Interstitial W in zinc-blende GaAs (F-43m) (net spin 2 μB at charge +2 and 1 μB at charge +1) was studied in DD-r²SCAN + one-dimensional multiphonon theory with HSE06 coupling (remark: from an extrapolated curve; such values missed their lab check badly, and real capture can be far faster), where its hole capture cross-section σ_p at 300 K via direct multiphonon emission, defect charge q = +1 before capture equals 1.1e-17 cm². Within r²SCAN on HSE06 geometries, Ag on a lattice site in C (Fd3̄m, cubic) (charge -2, spin 1/2, about Cs symmetry, nucleus: C with 3 C at 1.47 to 1.49 Å and 1 Ag at 1.90 Å, 3.05 Å from the atom with the most spin, mean of 2 alike) (remark: in a test radical the isotropic part was over 25% off the all-electron value) is found to have an A_iso(¹³C) of 8.51 MHz and a ¹³C anisotropic hyperfine parameter b (A∥ = a + 2b) of 9.21 MHz. the aqueous conversion of [MoO2(C2HO4)(C2H2O4)(C2O4)]⁻ (distorted octahedral, singlet, ligand bound by 4 carboxyl O, protonated at carboxyl O ×3) to [MoO2(C2HO4)3(H2O)]⁻ (octahedral, singlet, ligand bound by 3 carboxyl O, protonated at carboxyl O ×3) (balanced by liquid water; ligand, in any protonation state: oxalate) was studied in ωB97M-V/SMD//B3LYP-D4 with no outer waters (remark: not checked against measurements), where its standard Gibbs energy change (ΔG°, 25 °C) equals 15.0 kJ/mol. Within r²SCAN+rVV10 with HSE06 band edges, an interstitial W atom in ordered Mg₀.₅Zn₀.₅Se (P4̄m2, tetragonal) (an ordered alloy) (remark: a lower state may be missing; a further charge may be stable) is found to have a highest stable defect charge state of 3 e and a lowest thermodynamically stable charge state of -1 e. Within transition-state theory on r²SCAN+rVV10, a single antimony adatom at the B-type step edge, with its triangular microfacet, on aluminum (111) (remark: this method missed its lab check on barriers) is found to have a per-path rate constant for adatom hopping on the terrace at 25 °C of 9.7e+08 s⁻¹, a per-path rate constant for adatom hopping on the terrace at 100 °C of 4.5e+09 s⁻¹, a per-path rate constant for adatom hopping on the terrace at 250 °C of 2.6e+10 s⁻¹ and a per-path rate constant for adatom hopping on the terrace at 400 °C of 6.9e+10 s⁻¹. Within r2SCAN, an O atom (bonded to 2 In and 1 Ga; 2.51 Å from the defect) at an O vacancy holding two H (charge +2; as one H on metal and a hydroxyl; the missing O was bonded to 1 In and 2 Ga; nearest metals Ga at 1.9 Å, In at 2.2 Å, Ga at 2.5 Å, Ga at 2.8 Å and Ga at 3.6 Å) in a-In-Ga-O (cation ratio In:Ga = 1:2) (remark: not checked against measurements; a learned potential made the glass; without the cell's charged background, about 0.2 eV higher per unit of positive charge; with the core hole its sign may differ) is found to have an initial-state O 1s core-level binding energy shift relative to the O average in the defect-free film of -0.18 eV and an initial-state O 1s core-level binding energy shift relative to the same atom in the defect-free structure of 0.10 eV. Within r2SCAN, the Bi-H pair (Bi_Ge–Hᵢ) in Ge (at the measured lattice, charge 0, C3v symmetry, local vibrational mode: the highest of 2, mainly a stretch of Ge-H) (remark: the cell may be too small) is found to have a harmonic frequency of 1818 cm^-1, a harmonic frequency calculated in the 64-atom host supercell with one k-point of 1816 cm^-1 and a harmonic frequency with the defect's H replaced by D of 1292 cm^-1. Within r²SCAN ΔSCF, a Hf atom (bonded to 6 O at 2.03 to 2.17 Å; 2.0 Å from the defect's centre; 2.8 Å into the monoclinic HfO2(010) from the electrode's outer plane) at an O vacancy (1.8 Å into the monoclinic HfO2(010) from the electrode's outer plane) in a stack of W(110)/m-HfO₂(010)/W(110) (+5.6 O/nm²) (remark: atoms' shifts narrowly missed their lab check; one small model of the interface; a final state screened by an electron from the metal, up to 1 eV under the poorly screened one; the oxide's binding energies are probably too high) is found to have a Hf 4f XPS binding energy difference (solid vs. Fermi level minus gas-phase HfF₄ vs. vacuum level) of -9.23 eV. Within HSE06, the C-Ga pair (C_O–Ga_Al) in alpha-Al₂O₃ (R3̄c, rhombohedral) (charge -1, spin 1/2, about C1 symmetry, nucleus: O with 4 Al at 1.86 to 1.94 Å, 2.87 Å from the atom with the most spin) is found to have a ¹⁷O principal hyperfine coupling constant (smallest in magnitude) of -6.54 MHz, a principal component of A(¹⁷O) with the second-largest magnitude of -6.57 MHz, an oxygen-17 hyperfine interaction tensor eigenvalue farthest from zero of -14.1 MHz and a core-polarisation term of the isotropic ¹⁷O HFCC of 1.69 MHz. Within HSE06, a Ga dangling bond (backed by three N) with Si in place of the Ga near the interface of SiO2 on the polar faces of Al0.25Ga0.75N (0.5 Å into the Al0.25Ga0.75N from interface 1, the metal face, (0001), of Al0.25Ga0.75N against SiO2) (remark: one site in one model; shallow levels aren't counted; a nearby site is lower; a lower state of another sort isn't counted; the carrier is trapped on other atoms nearby) is found to have a stable charge state q at E_F = E_V (Al₀.₂₅Ga₀.₇₅N) of 2 e and a q(E_F = E_CBM), Al₀.₂₅Ga₀.₇₅N of -1 e. Within DD-RSH-CAM, Re on the Ca site in CaF₂ (Fm3̄m, cubic) is found to have a shortest Re–F separation, defect charge -2 of 1.97 angstrom, a Re dopant offset from the lattice site at q = -2 of 1.00 angstrom, a shortest Re–F separation, defect charge -3 of 2.45 angstrom, a Re dopant offset from the lattice site at q = -3 of 0.84 angstrom, a shortest Re–F separation, defect charge -4 of 2.82 angstrom and a Re dopant offset from the lattice site at q = -4 of 0.82 angstrom. gaseous Hf(NHMe)(NMe2)3 (name: tris(dimethylamido)(methylamido)hafnium) was studied in G0W0@ωB97X-D3(BJ)//ωB97X-D3(BJ) (remark: not checked against measurements), where its binding energy of occupied level 7, counted from the highest, with levels of like energy grouped equals 12.8 eV, its binding energy of occupied level 8, counted from the highest, with levels of like energy grouped equals 13.6 eV, its binding energy of occupied level 9, counted from the highest, with levels of like energy grouped equals 13.7 eV, its binding energy of occupied level 10, counted from the highest, with levels of like energy grouped equals 14.4 eV, its binding energy of occupied level 11, counted from the highest, with levels of like energy grouped equals 14.8 eV and its binding energy of occupied level 12, counted from the highest, with levels of like energy grouped equals 15.2 eV. An ordered monolayer of the amine C6H7N (R-NH2 → RNH2*, R = phenyl) on uncoated beta-Ga₂O₃(010) (2.91 molecules per nm², 2 per cell) was studied in optB88-vdW on rev-vdW-DF2 geometries (remark: this kind of calculation missed its lab check; such changes were mostly too negative), where its ΔΦ (vacuum level shift, no band bending) equals -1.49 eV. Sc on Hf's site next to W on Hf's site in monoclinic HfO2 (P21/c) (charge 0, spin 1/2, about C1 symmetry, nucleus: Hf with 7 O at 2.04 to 2.23 Å, 3.42 Å from the atom with the most spin) was studied in HSE06, where its ∫(ρ↑ − ρ↓) dV over the atom's Voronoi cell equals 0.005 electrons, its site-projected net spin of s character (PAW sphere) equals 0.001 electrons, its p-orbital spin population in the atom's PAW sphere equals 0.001 electrons and its integrated d spin density inside the atomic PAW sphere equals 0.004 electrons. Within HSE06 on r²SCAN geometries, an O atom (bonded to 2 In and 2 Zn; 3.22 Å from the defect) at an O vacancy holding one H (charge -1; as H on metal; the missing O was bonded to 1 Ga and 3 Zn; nearest metals Ga at 1.8 Å, Zn at 1.9 Å, Zn at 2.5 Å, Zn at 2.9 Å and Zn at 3.3 Å) in amorphous indium gallium zinc oxide with an atomic ratio of In:Ga:Zn = 2:1:3 (remark: such values missed their lab check; a learned potential made the glass; it may ionize in a larger cell; metals trap two of the electrons, and in HSE06 such forms are almost never as stable as charge +1) is found to have a C_Q (e²qQ/h) of ¹⁷O of 2.94 MHz. Within HSE06 on r²SCAN geometries, an O atom (bonded to 1 In, 1 Ga and 1 Zn; 2.85 Å from the defect) at interstitial H (charge -1; as H on metal; nearest metals Ga at 1.6 Å, In at 2.1 Å, Zn at 2.9 Å, Zn at 3.4 Å and Zn at 3.4 Å) in amorphous indium gallium zinc oxide with an atomic ratio of In:Ga:Zn = 1:2:1 (remark: such values missed their lab check; a learned potential made the glass; usually not the lowest form at this charge; includes a lasting rearrangement of the glass) is found to have a C_Q (e²qQ/h) of ¹⁷O of 5.30 MHz. the third intermediate in the aqueous cleavage of the Ti-N bond of Ti(OOH)(OH)2-NHTi(OH)3 (a cluster model of titanium nitride in peroxide) by HO2⁻ (keeping its O-O bond) (3 further explicit waters, etchant at 1 mol/L, a path on which the metal first binds the new group; at this point: with the bond whole and a new group other than water on the metal) was studied in ωB97M-V/SMD//B3LYP-D4, where its Ti–N(leaving group) Wiberg bond index equals 0.56. Within HISS, interstitial Ag near the interface of amorphous HfO2 on amorphous InGaZn4O7 (3.7 Å into the amorphous InGaZn4O7 from interface 2, bonded to 4 O at charge +5, bonded to 3 O + 3 Zn at charge +1) (remark: one site in one model; a metastable level in HSE06; includes a wider rearrangement of the stack; involves a charge at which the stack's own anions bond to each other; the defect moves or rebonds away from this site; its depth differs with its charge) is found to have a (+4/+3) charge transition level above the VBM of amorphous InGaZn₄O₇ of 1.10 eV and a (+3/+2) charge transition level above the VBM of amorphous InGaZn₄O₇ of 2.09 eV. gaseous SiH2(py) (name: dihydrido(pyridine)silicon) was studied in G0W0@ωB97X-D3(BJ)//ωB97X-D3(BJ) (remark: not checked against measurements), where its binding energy of occupied level 14, counted from the highest, with levels of like energy grouped equals 21.6 eV, its binding energy of occupied level 15, counted from the highest, with levels of like energy grouped equals 25.2 eV, its binding energy of occupied level 16, counted from the highest, with levels of like energy grouped equals 26.2 eV and its binding energy of occupied level 17, counted from the highest, with levels of like energy grouped equals 30.4 eV. An ordered monolayer of the thiol C6H5F9S (R-SH → RS* + ½ H2, R = 1H,1H,2H,2H-perfluorohexyl) on clean cobalt (0001) surface (3.17 molecules per nm², 1 per cell) was studied in rev-vdW-DF2, where its gauche defect count of the molecular tails equals 1 per cell, its average number of molecule–surface bonds equals 3 per molecule and its bond length ⟨r(S_mol–Co_surf)⟩ equals 2.23 angstrom. The band of the in-plane vibration of H bonded to three Ru (the higher in wavenumber of 2 such; one mode per cell) at the reacting site before the step C5H5* + H* → CpH (earlier: CpH dissociates at a bond to H) on bare Ru(0001) (1.0 nm² cell) was studied in PBEsol (remark: such values missed their lab check in r2SCAN+rVV10), where its harmonic vibrational frequency equals 936 cm^-1. Au migration by the vacancy mechanism in Mo3Al (Pm-3n) (on Mo's site, paired with a vacancy of Mo) was studied in RPBE on r²SCAN geometries (remark: not checked against measurements), where its impurity–vacancy binding energy (positive if attractive) equals 1.35 eV. an interstitial N₂ molecule in amorphous In-Ga-Zn oxide (In:Ga:Zn = 3:1:1) (mean over sites beside voids) was studied in HSE06 + transition-state theory with r²SCAN prefactors (remark: a learned potential made the glass; not checked against measurements; a lower hop is often missed; one hop doesn't show how mobile it is), where its log10(Γ/s⁻¹) for N₂ site-to-site hopping via the lowest barrier, q = 0, T = 100 °C equals -18.0, its log10(Γ/s⁻¹) for N₂ site-to-site hopping via the lowest barrier, q = 0, T = 250 °C equals -9.4 and its log10(Γ/s⁻¹) for N₂ site-to-site hopping via the lowest barrier, q = 0, T = 400 °C equals -4.6. an extra B atom in amorphous TaN (in one cell, at the highest saddle of the easiest endless path, with nearby atoms N 2.03, Ta 2.08, Ta 2.13, Ta 2.26, Ta 2.27, Ta 2.28, Ta 2.53 Å away, without zero-point energy) was studied in r2SCAN (remark: not checked against measurements; a most stable site has a host atom moved to another place, and a lower one may have been missed; for H in metallic glasses such barriers are mostly above the measured ones; a learned potential made the glass), where its diffusion barrier equals 3.69 eV. Si-O bond scission in Si(CH₃)₂(OH)-OSiH₃ (low-k SiCOH cluster model) by aqueous F⁻ in the presence of NH₄⁺ (3 further explicit waters, etchant at 1 mol/L, its parts already together, associative path) was studied in r²SCAN-D4/SMD//B3LYP-D4 (remark: this method missed its lab check), where its ΔG‡(25 °C, largest rise from reactants or any earlier minimum) equals 71.8 kJ/mol and its decadic logarithm of the Eyring–Polanyi rate per bond in s⁻¹ at 25 °C with the pre-formed etchant complex at 1 mol dm⁻³ equals 0.2. Within ωB97M-V/SMD//B3LYP-D4, wet-etch acid hydrolysis of the Si-C bond of SiF₃-C₆H₅ by H₃O⁺ in water (cluster model of a low-κ film as made or after plasma) (3 further explicit waters, etchant at 1 mol/L, associative path) (remark: this method missed its lab check; probably too high, as the hydronium must stay beside the bond) is found to have a ΔG‡(25 °C, largest rise from reactants or any earlier minimum) of 147.9 kJ/mol, a base-10 logarithm of the per-bond Eyring rate in s⁻¹ at 25 °C and an etchant concentration of 1 mol L⁻¹ of -13.1 and a log_10 of the per-bond second-order Eyring rate constant (M⁻¹ s⁻¹) at 25 °C in the dilute limit of -13.1. the fourth transition state in the aqueous cleavage of the Si-C bond of Si(OH)F2-CH3 (a cluster model of a low-k organosilicate) by F⁻ with NH4⁺ (3 further explicit waters, etchant at 1 mol/L, its parts already together, associative path; at this point: Si-C breaks and H transfer) was studied in ωB97M-V/SMD//B3LYP-D4, where its Si–C(leaving group) Wiberg bond index equals 0.37, its partial charge on the central Si from IAO population analysis equals 1.93 e and its leaving-carbon IAO charge equals -0.90 e. Within HSE06 ΔSCF, a Ga atom (bonded to 1 H at 1.60 Å and 3 O at 1.81 to 1.88 Å; bonded to the added H; 0.6 Å into the β-Ga2O3 from the interface) at interstitial H (charge -1; 1.1 Å into the β-Ga2O3 from the interface) in a stack of non-crystalline SiO₂ on the (2̄01) plane of beta-phase Ga₂O₃ (remark: atoms' shifts narrowly missed their lab check; one small model of the interface; includes a wider rearrangement of the stack; a lower structure may be missing) is found to have a Ga 2p core-level shift relative to the mean line in defect-free β-Ga₂O₃ of -0.61 eV. Within HSE06 on r²SCAN geometries, an O atom (bonded to 4 In at 2.08 to 2.24 Å) in a-In-Ga-O (cation ratio In:Ga = 2:1) (defect-free, quenched sample 5) (remark: such values missed their lab check; a learned potential made the glass) is found to have a C_Q (e²qQ/h) of ¹⁷O of 2.38 MHz. Within RPBE//r²SCAN+rVV10, the ligand transfer F* + AlCl(CH3)2 → CH3* + AlFCl(CH3), which hands CH3 to the added Al atom (originally bonded to 5 F; already with 1 CH3 in place of as many F) on α-AlF₃(011̄2) with one extra AlF₃ formula unit (1.92 nm² cell) (remark: not checked against measurements) is found to have an adsorption energy before reaction (negative if bound) of -0.98 eV, an overall reaction energy, separated reactants to separated products of 0.10 eV, a reaction energy from the separated reactants to the adsorbed products, before desorption of -1.57 eV and a desorption energy of the product molecule of 1.67 eV. Within r²SCAN+rVV10, the reaction O-Ti(OtBu)3* + H2O → O-Ti(OH)(OtBu)2* + tBuOH (co-reactant's ligand exchange; following O-H* + Ti(OtBu)4 → O-Ti(OtBu)3* + tBuOH; the grafted Ti is bonded to one O of the surface) on α-cristobalite SiO2(101) with 4.9 single silanols per nm² (1.63 nm² cell) is found to have a zero-point energy correction to the activation barrier from the adsorbed state of -0.06 eV, a zero-point energy correction to the transition-state energy relative to the separated reactants of 0.04 eV, a zero-point energy correction to the adsorption energy before reaction of 0.10 eV and a ZPE(separated products) − ZPE(separated reactants) of 0.10 eV. The band of the antisymmetric C-H stretch of CH3 bonded to Si (6 modes per cell) at the reacting site before the step Cl* + SiMe3* → SiMe3Cl (earlier: SiMe3Cl dissociates at its bond to Cl) on pristine Ir(111) (1.0 nm² cell) was studied in r²SCAN+rVV10 (remark: such values missed their lab check in r2SCAN+rVV10), where its intensity-weighted ⟨ν̃_harm⟩ equals 3062 cm^-1, its Morse-estimated fundamental ν_01 equals 2931 cm^-1 and its harmonic frequency with H replaced by D equals 2264 cm^-1.